Crystal, Space group, Case, Functional, Remark, Result
a-In-Zn-O (cation ratio In:Zn = 1:5), -, "In atom (bonded to 5 O; to 6 O without the defect; 3.99 Å from the defect) at an O vacancy holding one H (charge +1; as H on metal; the missing O was bonded to 4 Zn; nearest metals Zn at 1.9 Å, Zn at 1.9 Å, Zn at 2.1 Å, Zn at 2.6 Å and Zn at 3.2 Å)", HSE06 on r2SCAN geometries, "such values missed their lab check, which had only other elements; a learned potential made the glass", quadrupole coupling C_Q of ¹¹⁵In -214 MHz
rutile germanium oxide, P4_2/mnm, "Y_Ge defect, charge +1, spin 1, about C2v symmetry, nucleus: Ge with 6 O at 1.88 to 1.92 Å, 4.3 Å from the atom with the most spin, mean of 4 alike", DD-PBE0 on HSE06 geometries, the isotropic part lacks core polarization, isotropic ⁷³Ge hyperfine coupling a 0.60 MHz; axial ⁷³Ge hyperfine coupling b (A∥ = a + 2b) -0.06 MHz
single-layer MoSe2 stacked on polar single-layer CuBiP2Se6, -, "2×2 on 1×1 cells, the polar layer strained to fit, as the polar layer's dipole switches from away from MoSe2 to toward it", rev-vdW-DF2, not checked against measurements; sensitive to the choice of valence shells, change in energy -1.03 meV/Å²
gas-phase dissociation La(NH2)(OiPr)2 → La(NH2)(OiPr) + OiPr, -, -, PBE0-D3(BJ)//ωB97X-D3(BJ), not checked against measurements, bond dissociation energy at 0 K 4.54 eV
monoclinic hafnium dioxide, P2_1/c, "(O_i–Zr_Hf) defect complex, charge -1, spin 1/2, about C1 symmetry, nucleus: Hf with 7 O at 2.05 to 2.24 Å, 3.18 Å from the atom with the most spin", HSE06, this charge is never the stable one, net spin on the atom (in its Voronoi cell) -0.006 electrons; net d spin on the atom (in its PAW sphere) -0.006 electrons
orthorhombic NiSi (nickel monosilicide), Pnma, "O_i migration, in the slowest direction, along [100]", PBEsol + harmonic transition-state theory on rescaled r2SCAN geometries and vibrations, not checked against measurements, log10 of the diffusivity in m²/s (100 °C) -17.3; log10 of the diffusivity in m²/s (400 °C) -12.4; log10 of the diffusivity in m²/s (800 °C) -10.2; activation energy of diffusion (Arrhenius slope at 400 °C) 0.80 eV; log10 of the diffusion prefactor D0 in m²/s (400 °C) -6.4
Ir(CH2CHCH2)(CO)3* dissociation to Ir(CH2CHCH)(CO)3* + H* on O/Ir(211) with 7.7 O atoms/nm², -, 1.82 nm² cell, rev-vdW-DF2, "this method missed its lab check on clean surfaces' barriers; an adsorbed state may be short-lived; it may split as it lands; a lower path, on which other bonds change too, may exist; the path may rise further; only an estimate, as no saddle converged", activation barrier from the adsorbed reactant 0.87 eV
gas-phase reaction Hf(OMe)4(NH2Me) → Hf(OMe)4 + MeNH2, -, -, ωB97M-V//PBE0-D3(BJ), not checked against measurements, Gibbs energy of reaction at 500 K and 1 bar -4 kJ/mol; Gibbs energy of reaction at 700 K and 1 bar -34 kJ/mol
c-elemental silicon, -, "(Cr_i–Sn_Si) defect complex, charge +1, spin 5/2, about C2v symmetry, nucleus: Si with 4 Si at 2.35 to 2.42 Å and 1 Cr at 2.74 Å, 2.74 Å from the atom with the most spin", r2SCAN on HSE06 geometries, the isotropic part lacks core polarization, isotropic ²⁹Si hyperfine coupling a 2.84 MHz; axial ²⁹Si hyperfine coupling b (A∥ = a + 2b) -1.64 MHz
the reaction Hf(NH3)I2* → Hf(NH2)(HI)I* on Hf/N-terminated HfN(100), -, -, harmonic transition-state theory on rev-vdW-DF2, "this method missed its lab check on barriers; only an estimate, as no saddle converged", log10 of the forward rate constant in s⁻¹ (200 °C) -1.5; log10 of the forward rate constant in s⁻¹ (300 °C) 1.0; log10 of the forward rate constant in s⁻¹ (400 °C) 2.8; log10 of the backward rate constant in s⁻¹ (300 °C) 11.3
the reaction Ti(cyclo[CCHCHCHCH])(N(CH3)2)3* → Ti(N(CH3)2)3* + cyclo[CCHCHCHCH]* on Si/Ti-terminated C54-TiSi2(131) (axes a < b < c), -, -, r2SCAN+rVV10//rev-vdW-DF2, "this method puts whole depositions too far uphill; an adsorbate's ring lies on the surface, and has nearly left its metal", reaction energy (each species adsorbed separately) -2.04 eV
monoclinic zirconium oxide, -, "Ni_Zr defect, charge -1, spin 1/2, about C1 symmetry, nucleus: Ni with 6 O at 1.86 to 2.19 Å, part of the defect and with the most spin", DD-PBE0 on HSE06 geometries, -, net spin on the atom (in its Voronoi cell) 0.979 electrons
second intermediate of the Si(OH)3–OSi(OH)2F cluster (modelling SiO2) during acid hydrolysis of its Si–O bond with H3O⁺ in water, -, "3 further explicit waters, etchant at 1 mol/L, associative path; at this point: adduct", ωB97M-V/SMD//B3LYP-D4, -, Si-O Wiberg bond order (bond to the leaving group) 0.37; intrinsic atomic orbital charge on the central Si 1.90 e; intrinsic atomic orbital charge on the leaving O -0.86 e
alpha-quartz silicon dioxide, P3_221, "(As_Si–Al_Si) defect complex, net spin 1 μB at charge -1 and 0 μB at charge -2", HISS, "one charge is never the lowest (negative U); the pair isn't bound at some charges; such barriers missed their lab check, and real ones can be far lower", classical capture barrier from the configuration-coordinate curves (electron capture at charge -1) 0.07 eV; Marcus capture barrier (electron capture at charge -1) 0.11 eV; Marcus capture barrier (hole capture at charge -2) 2.42 eV
O_i near the a-La2O3/a-SiO2 interface, -, "5.3 Å into the amorphous La2O3 from interface 1, bonded to 3 La + 1 O at charge +2, bonded to 4 La at charge -2", HSE06, one site in one model; a metastable level; this method missed its lab check; includes rebonding, vertical level above valence band of amorphous La2O3 (charge +1 to 0) 2.90 eV; relaxation energy after the vertical transition (charge +1 to 0) 2.19 eV; mass-weighted displacement ΔQ between the charge states (+1/0) 20.4 amu^½ Å
an O vacancy in amorphous In-Y oxide (In:Y = 5:1), -, "mean over sites, Fermi level at the conduction band minimum, against ½O2", HISS, a learned potential made the glass; not checked against measurements, formation energy (charge +2) 3.83 eV